First-principles data

At the rVV10 level, PbCl4 (space group No. 121) (at 1.5 GPa) (remark: without LO-TO splitting) shows a top optical phonon of 313 cm-1.
At the PBEsol level, SrAgO2 (space group No. 123) (+0.8% uniaxial strain along [001]) shows a lowest optical phonon at the zone centre (negative if imaginary) of 91.72 cm⁻¹.
At the PBEsol level, LuSeF (space group P4/nmm) (remark: doubtful) shows a mean electronic relative permittivity of 7.226 and a long-wavelength refractive index (mean over directions) of 2.688.
According to rVV10, CuSiSO2 (space group No. 26) has a volume of 14.8 Å³/atom.
According to PBEsol, TiPdAs (space group No. 189) has a calculated band gap of 0.00 eV.
At the PBEsol level, Co3Ni (space group No. 221) (at 3 GPa) (remark: without LO-TO splitting) shows a top optical phonon of 268 cm-1.
According to PET-MAD-S 1.6 (machine-learned potential), TiPtAg (space group No. 129) has a volume of 16.4 Å³/atom.
According to EAM (force field), 4H-Ag (space group P63/mmc) (+2.4% uniaxial strain along [11-20], other dimensions held) (remark: without LO-TO splitting) has a top optical phonon of 164 cm-1.
At the PBEsol level, Li2In2STe3 (space group C2) shows a lowest optical phonon at the zone centre (negative if imaginary) of 46.80 cm⁻¹, a mean electronic relative permittivity of 7.116 and a long-wavelength refractive index (mean over directions) of 2.667.
According to PBEsol, Be3CdS2Se2 (space group R3m) (remark: without LO-TO splitting) has a top optical phonon of 613 cm-1.
At the HSE06 level, PbZn3TeSe3 (space group No. 6) shows a volume of 27.4 Å³/atom.
At the r2SCAN+SOC level, Ta2V4C3 (space group P3m1) shows a density of states within about 0.2 eV of the Fermi level of 0.346 states/eV per atom.
At the r2SCANh level, LaCuS2 (space group No. 156) shows a calculated smallest direct gap of 2.951 eV.
At the SevenNet-l3i5 (machine-learned potential) level, Zr4PdZn (space group Cmmm) shows a bulk modulus of 103 GPa.
At the HISS level, Mn4Pd3Cu (space group No. 123) (remark: not the ground state) shows a calculated band gap of 0.00 eV.
At the r2SCAN+D4 level, AgAlSiS4 (space group No. 82) shows a volume of 21.7 Å³/atom.
At the HSE06+D3(BJ) level, AlSe2 (space group No. 2) shows a calculated band gap of 1.90 eV.
According to HSE06, YSc2AlN4 (space group R-3m) (-1.6% biaxial strain in the (10-10) plane) has a volume of 11.1 Å³/atom.
According to r2SCAN+SOC, Ag5In (space group No. 155) has a density of states within about 0.2 eV of the Fermi level of 0.250 states/eV per atom.
At the PBEsol level, Ag2InAlTe4 (space group No. 82) shows a volume of 31.4 Å³/atom.
At the PBEsol level, Be2Cd2Se3Te (space group No. 6) shows a transverse speed of sound in a polycrystal of 2.031 km/s and an elastic Debye temperature of 236.6 K.
According to r2SCAN+rVV10, Ba2IrNiO6 (space group No. 225) (+1% biaxial strain in the (001) plane) has a volume of 13.0 Å³/atom.
At the PBEsol level, Al6As5Sb (space group No. 115) shows an energy of formation of -0.36 eV/atom.
At the r²SCAN level, Al2BAs3 (space group I-4m2) (+1.5% biaxial strain in the (001) plane) (remark: without LO-TO splitting) shows a top optical phonon of 580 cm-1.